Calculated properties

At the LAK on r2SCAN geometries level, In_Zn-doped Zn2SnO4 (P4122) at 6.25% site fraction, 1.5×10²¹ In/cm³ (r2SCAN cell dimensions of the dopant-free crystal, periodic neutral dopants on 6-coordinate sites with O ligands, local point group 2, spin-orbit effects excluded) (remark: not checked against measurements; another form is close in energy, and other methods may prefer it) shows a VBM energy of the doped crystal relative to the pristine VBM, after alignment at the host cores of -0.066 eV, a spectral weight PKm(k) of the valence band edge state of 95 %, a fraction of the valence band edge state on indium of 0.2 %, a doping-induced conduction band edge shift (aligned at the host cores) of -0.115 eV, a conduction-band-edge spectral weight after doping of 99 % and a percentage contribution of indium to the conduction band minimum (CBM) of 3.7 %.

According to r2SCAN + T-matrix, interstitial Au in 3C-silicon carbide in #216 (charge state +1) (remark: not checked against measurements; the defect's scattering is probably a little low; a charged defect's resonance can depend on the cell's size) has a lowest frequency of resonant phonon scattering, identified from phase shifts, sharp or broad of 2.2 THz.

At the r2SCAN on HSE06 geometries level, Zr on Al's site next to Zr on Al's site in alpha-Al2O3 in R-3c (charge +1, spin 1/2, about D3 symmetry, nucleus: Al with 6 O at 1.81 to 2.00 Å, 2.93 Å from the atom with the most spin, mean of 6 alike) (remark: the isotropic part lacks core polarization) shows a ²⁷Al Fermi contact coupling A_iso of 3.06 MHz and a ²⁷Al anisotropic hyperfine constant b (A∥ = a + 2b) of 0.39 MHz.

At the r2SCAN on HSE06 geometries level, Tc on the Si site in alpha-quartz silica in #154 (charge 0, spin 1/2, about C2 symmetry, nucleus: O with 1 Si at 1.62 Å and 1 Tc at 1.85 Å, 1.85 Å from the atom with the most spin, mean of 2 alike) (remark: the ground state is unsure; in a test radical the isotropic part was over 25% off the all-electron value) shows an isotropic hyperfine interaction with the oxygen-17 nucleus of -6.28 MHz and a ¹⁷O dipolar hyperfine coupling T (A∥ = a_iso + 2T) of -9.23 MHz.

According to r2SCAN+rVV10, a single Mn adatom on W(110) under 3% of biaxial tension (remark: not checked against measurements; functionals disagree on its spin) has an activation energy for adatom hopping along the easiest direction of 0.359 eV.

According to r2SCAN on HSE06 geometries, B on the Si site adjacent to an O antisite on the N site in sinoite (disilicon dinitride oxide) (charge -1, spin 1/2, about C1 symmetry, nucleus: Si with 1 O at 1.61 Å and 3 N at 1.73 to 1.74 Å, 2.74 Å from the atom with the most spin) (remark: this charge is never the stable one) has a net spin within the atom's Voronoi cell of 0.003 electrons.

According to LAK on r2SCAN geometries, a Ga atom (bonded to 4 O; 3.89 Å from the defect) at an O vacancy (charge +2; the missing O was bonded to 1 In, 1 Ga and 1 Zn; nearest metals Zn at 1.7 Å, Ga at 1.9 Å, In at 2.3 Å, Ga at 3.5 Å and Ga at 3.8 Å) in amorphous 2:3:1 indium-gallium-zinc oxide (remark: such values missed their lab check; a learned potential made the glass) has a nuclear quadrupole coupling constant C_Q of ⁷¹Ga of 15.5 MHz.

At the HSE06 on r2SCAN geometries level, an O atom (bonded to 2 Ga and 1 Zn; 3.44 Å from the defect) at an O vacancy with one H 3.9 Å away (charge -1; as H on metal; the missing O was bonded to 3 Ga; the metals nearest to the vacant site are Ga at 1.3 Å, Ga at 1.5 Å, Zn at 1.8 Å, Zn at 3.2 Å and Zn at 3.3 Å) in amorphous ternary oxide containing gallium and zinc in a mole ratio of 1 to 1 (remark: such values missed their lab check; a learned potential made the glass; metals trap two of the electrons) shows a C_Q(¹⁷O) of 4.09 MHz.

According to r2SCAN ΔSCF on r2SCAN+rVV10 geometries, a Si atom (bonded to 3 O and C) of intact adsorbed Si(nPr)(OMe)3 on Ru(0001), with a quarter layer of O in hcp hollows (2×2) (coverage 0.57 per nm²) (remark: not checked against measurements) has a core-level Si 2p3/2 binding-energy shift (relative to Si bonded to 3 O and C in gaseous Si(nPr)(OMe)3, after adding the adsorbate-free surface's work function) of 0.33 eV, an initial-state part of the Si 2p3/2 shift (relative to Si bonded to 3 O and C in gaseous Si(nPr)(OMe)3, after adding the adsorbate-free surface's work function) of 2.06 eV and a final-state (screening) part of the Si 2p3/2 shift (relative to Si bonded to 3 O and C in gaseous Si(nPr)(OMe)3, after adding the adsorbate-free surface's work function) of -1.73 eV.

According to optB88-vdW//rev-vdW-DF2, the SiH3CH3 adsorbate on the CoSi(100) slab with mixed Co–Si termination and a pre-existing adlayer of 3.4 CH2CHCH2 units per nm² (periodic surface cell of 1.17 square nanometres) (remark: the same calculation in rev-vdW-DF2 missed its lab check on clean surfaces; the layer rearranges into a higher form than its reference, and a lower one may exist) has an adsorption energy E_ads (negative = bound) of -0.66 eV.

According to DD-PBE0 on HSE06 geometries, B on the Si site adjacent to Ti on the Hf site in zircon-type hafnium silicate (charge 0, spin 1/2, about Cs symmetry, nucleus: O with 1 Si at 1.64 Å, 1 Ti at 2.02 Å and 1 Hf at 2.31 Å, 2.84 Å from the atom with the most spin, mean of 2 alike) (remark: a lower, rearranged state exists) has an isotropic hyperfine interaction with the oxygen-17 nucleus of -3.85 MHz, a ¹⁷O dipolar hyperfine coupling T (A∥ = a_iso + 2T) of -2.93 MHz, an electric quadrupole interaction constant eQV_zz/h of O-17 of -3.46 MHz and a net spin within the atom's Voronoi cell of 0.016 electrons.

According to HISS, Ti on the Hf site adjacent to interstitial N in baddeleyite-type hafnia (N↑ − N↓ equivalent to 0 μB at q = +1 and 1 μB at q = 0, higher-lying local minimum at q = +1) (remark: a lower electronic state was found; one charge is never the lowest (negative U); such values missed their lab check) has a vertical emission energy for radiative electron capture at charge state +1 of 3.04 eV and a Franck-Condon photoionization energy for electron release from charge 0 of 5.86 eV.

At the RPBE ΔSCF on r2SCAN+rVV10 geometries level, a C atom (in C9H15Pt; bonded to 3 H and Pt; 5.8 Å above the adsorbate-free surface's top heavy atom; one of 2 alike) of the adsorbed product of the step Pt(MeCp)Me3 → C9H15Pt* + H* (Pt(MeCp)Me3 dissociates at a C-H bond of the ring's methyl) on pristine platinum (111) substrate (adsorbate coverage of 0.94 per nm²) (remark: not checked against measurements; the program warned about the relaxation's electronic state; the product may have lower forms; a charge-transfer final state, so the main line may lie higher) shows a C 1s BE shift (adsorbate-free surface WF added, ref. C bonded to 3 H and Pt in MeCpPtMe3 gas) of 0.19 eV.

At the r2SCAN on r2SCAN+rVV10 geometries level, an O atom (in C3H10AlN2O; bonded to C and Al; accepting 2 H bonds from N) of the adsorbed product of the step N-AlMe(OiPr)* + N2H4 → N-Al(OiPr)(NHNH2)* + CH4 (earlier: AlMe2(OiPr) monomer binds at N-H and loses Me as CH4) on AlN(10-10), with one NH2 on each top Al and one H on each top N (coverage 1.08 per nm²) (remark: the product may have lower forms) shows a Q_Bader of O (ground state) of -1.37 e, a QTAIM charge of O in the presence of the core hole, including the hole's charge of -0.79 e and a Bader electron gain ΔN of the adsorbate in response to core ionization (overestimates the transferred charge) of 0.14.

At the r2SCAN meta-GGA level, Pd on La's site in cubic La2O3 in Ia-3 (on the 8a site with 6 O neighbours at a mean 2.45 Å) (remark: the spin is unsure) shows an on-site magnetic moment of Pd in the 0 charge state, integrated over the PAW sphere of 0.64 μ_B and an on-site magnetic moment of Pd in the -2 charge state, integrated over the PAW sphere of 0.63 μ_B.

At the G0W0@ωB97X-D3(BJ)//ωB97X-D3(BJ) level, gaseous SnH3(tBu) (name: (tert-butyl)trihydridotin) (remark: not checked against measurements) shows an EB of occupied level 2 (numbered from the HOMO, degenerate levels grouped) of 11.5 eV, an EB of occupied level 3 (numbered from the HOMO, degenerate levels grouped) of 12.0 eV, an EB of occupied level 4 (numbered from the HOMO, degenerate levels grouped) of 13.3 eV, an EB of occupied level 5 (numbered from the HOMO, degenerate levels grouped) of 13.9 eV, an EB of occupied level 6 (numbered from the HOMO, degenerate levels grouped) of 15.1 eV and an EB of occupied level 7 (numbered from the HOMO, degenerate levels grouped) of 15.2 eV.

At the HSE06 on r2SCAN geometries level, a Zn atom (bonded to 3 O; to 4 O without the defect; 1.70 Å from the defect) at an O vacancy with one H 3.5 Å away (charge -1; as H on metal; the missing O was bonded to 3 In and 1 Zn; the metals nearest to the vacant site are Zn at 1.5 Å, Zn at 1.7 Å, Zn at 1.8 Å, Zn at 2.4 Å and Zn at 3.2 Å) in InGaZnO4 in the amorphous state (remark: such values missed their lab check; a learned potential made the glass; metals trap two of the electrons, and in HSE06 such forms are almost never as stable as charge +1; includes a lasting rearrangement of the glass) shows a ⁶⁷Zn quadrupolar coupling constant C_Q of 16.8 MHz.

According to LAK on r2SCAN+rVV10 geometries, 2H-MoTe2 (P63/mmc) with a substitutional Se_Te density of 5.4×10²⁰ cm⁻³ (2.08% of the Te sublattice) (layered bulk, neutral dopants in a periodic supercell, undoped r2SCAN+rVV10 lattice parameters, without SOC) (remark: not checked against measurements) has a height of the K conduction valley above the conduction band minimum, undoped host of 0.172 eV, a change on doping in the energy of the conduction valley at K relative to the band edge of -0.018 eV, an energy separation of the K valence valley below the VBM in the pristine host of 0.025 eV and a Δ depth of the K valence valley below the valence band edge, doped vs. undoped of 0.015 eV.

At the HSE06 on r2SCAN geometries level, an O atom (bonded to 2 In and 2 Zn; 2.88 Å from the defect) at interstitial H (charge +1; as a hydroxyl; nearest metals In at 2.7 Å, In at 2.8 Å, Zn at 2.8 Å, Zn at 2.8 Å and Ga at 3.1 Å) in amorphous In-Ga-Zn oxide (In:Ga:Zn = 2:1:3) (remark: such values missed their lab check; a learned potential made the glass; includes a lasting rearrangement of the glass) shows a C_Q(¹⁷O) of -4.00 MHz.

According to G0W0@ωB97X-D3(BJ)//ωB97X-D3(BJ), gaseous Mg(iPr)2 (name: diisopropylmagnesium) (remark: not checked against measurements) has an EB of occupied level 2 (numbered from the HOMO, degenerate levels grouped) of 9.1 eV, an EB of occupied level 3 (numbered from the HOMO, degenerate levels grouped) of 11.6 eV, an EB of occupied level 4 (numbered from the HOMO, degenerate levels grouped) of 11.7 eV, an EB of occupied level 5 (numbered from the HOMO, degenerate levels grouped) of 13.3 eV, an EB of occupied level 6 (numbered from the HOMO, degenerate levels grouped) of 13.7 eV and an EB of occupied level 7 (numbered from the HOMO, degenerate levels grouped) of 14.6 eV.

According to ωB97M-V//ωB97X-D3(BJ), the gas-phase abstraction pathway from Sn(CH3)4 + OH to Sn(CH2)(CH3)3 + H2O has an Eckart tunneling correction factor for the highest transition state at 100 °C of 1.1, an Eckart tunneling correction factor for the highest transition state at 200 °C of 1.1, an Eckart tunneling correction factor for the highest transition state at 300 °C of 1.1 and an Eckart tunneling correction factor for the highest transition state at 400 °C of 1.

According to r2SCAN ΔSCF on r2SCAN+rVV10 geometries, a B atom (bonded to 3 Cl, and to N of the surface) of intact adsorbed BCl3 on fully NH-covered TiN(111), with NH on the N sites that continue the bulk lattice (adsorbate coverage of 1.08 per nm²) (remark: not checked against measurements; an idealized termination) has a XPS chemical shift of B 1s vs. B bonded to 3 Cl in BCl3(g) (adsorbate-free surface work function added) of -5.06 eV, a boron 1s chemical shift (initial-state part, relative to boron bonded to 3 Cl in BCl3 vapour, after adding the work function of the surface without adsorbates) of -2.85 eV and a final-state (FS) term of the B 1s CLS (ref. B bound to 3 Cl in BCl3 gas, adsorbate-free surface WF added) of -2.21 eV.

According to r2SCAN meta-GGA, Ti on In's site next to a vacancy of In in bixbyite In2O3 in Ia-3 (on the In site with 6 O neighbours at a mean 2.18 Å and the In site with 6 O neighbours at a mean 2.19 Å, net spin 1 μB at charge +1 and 0 μB at charge 0) (remark: one charge is never the lowest (negative U); a lower electronic state was found; such energies were too low in their lab check) has a Franck-Condon photoionization energy for electron release from charge 0 of 1.64 eV.

According to r2SCAN ΔSCF on r2SCAN+rVV10 geometries, a C atom (in C5H5Mg; bonded to H, 2 C and Mg; one of 2 alike) of reacted MgCp2 (split into C5H5Mg (on N and Si) and C5H5 (on Si)) on bare β-Si3N4(0001) (coverage 0.67 per nm²) (remark: its lab check passed, but had no case like this; the surface is metastable, as it has a lower form; other products may be lower) has a binding energy Eb of the carbon 1s level with respect to the vacuum level of the surface without adsorbates (calibrated to one measured line) of 290.20 eV.